Simulation summary

r2SCAN meta-GGA run on tetragonal W4Ta3 (space group I4/mmm, tetragonal) finished: formation energy per atom = -0.11 eV atom⁻¹
HSE06 hybrid DFT run on orthorhombic InYBa2Te5 (space group Cmc21, orthorhombic) finished: formation energy per atom = -1.53 eV atom⁻¹
r2SCAN meta-GGA run on hexagonal Sn6Mn6Lu (space group P6/mmm, hexagonal) finished: formation energy per atom = -0.16 eV atom⁻¹
r2SCAN+rVV10 run on CaLa2S4 (space group I-42d) finished: formation energy per atom = -2.52 eV atom⁻¹
GGA-PBEsol run on tetragonal WHf7Ba16O32 (space group P4/mmm, tetragonal) finished: formation energy per atom = -3.12 eV atom⁻¹
r2SCANh run on triclinic CoMo11Si24 (space group P1, triclinic) finished: formation energy per atom = -0.41 eV atom⁻¹
r2SCAN+rVV10 run on monoclinic Ta3GdO9 (space group C2/c, monoclinic) finished: formation energy per atom = -3.04 eV atom⁻¹
r2SCAN meta-GGA run on monoclinic InSc3Na4Si8O24 (space group P2, monoclinic) finished: formation energy per atom = -3.03 eV atom⁻¹
r2SCAN+rVV10 run on monoclinic PbTeO3 (space group P21/m, monoclinic) finished: formation energy per atom = -1.22 eV atom⁻¹
HSE06 hybrid DFT run on triclinic In27As26N (space group P1, triclinic) finished: formation energy per atom = -0.31 eV atom⁻¹
r2SCAN meta-GGA run on monoclinic In3LaS6 (space group P21/m, monoclinic) finished: formation energy per atom = -1.18 eV atom⁻¹
r2SCAN meta-GGA run on rhombohedral TaDyC2 (space group R-3m, rhombohedral) finished: formation energy per atom = -0.66 eV atom⁻¹
r2SCAN meta-GGA run on rhombohedral Ir3Sr2O8 (space group R-3m, rhombohedral) finished: formation energy per atom = -1.59 eV atom⁻¹
r2SCAN meta-GGA run on SmVO4 (space group I41/amd) finished: formation energy per atom = -3.29 eV atom⁻¹
r2SCAN meta-GGA run on pyroxene ZnCaGe2O6 finished: formation energy per atom = -2.14 eV atom⁻¹
r2SCAN+rVV10 run on trigonal Bi4As2Se3 (space group P-3m1, trigonal) finished: formation energy per atom = -0.24 eV atom⁻¹
r2SCAN meta-GGA run on cubic Ti4N3 (space group Pm-3m, cubic) finished: formation energy per atom = -1.66 eV atom⁻¹
r2SCAN+rVV10 run on orthorhombic SnSc2Sb (space group Cmcm, orthorhombic) finished: formation energy per atom = -0.91 eV atom⁻¹
r2SCAN meta-GGA run on cubic Na3Ge3Mo2O12 (space group Ia-3d, cubic) finished: formation energy per atom = -1.96 eV atom⁻¹
r2SCAN+D4 run on TbBi2O4Cl (space group P4/mmm) finished: formation energy per atom = -2.30 eV atom⁻¹
r2SCAN+rVV10 run on tetragonal Zr2Sb2H (space group P-4m2, tetragonal) finished: formation energy per atom = -0.67 eV atom⁻¹
r2SCAN meta-GGA run on orthorhombic Ga2Co3Ge (space group Cmmm, orthorhombic) finished: formation energy per atom = -0.10 eV atom⁻¹
r2SCAN0 run on LTA-type zeolite SiO2 finished: formation energy per atom = -3.08 eV atom⁻¹; vs observed: SiO2 (low quartz (α), P3121): formation enthalpy -910.7 kJ/mol, or -3.1463 eV/atom (298 K)
BEEF-vdW run on orthorhombic CoB (space group Pnma, orthorhombic) finished: formation energy per atom = -0.34 eV atom⁻¹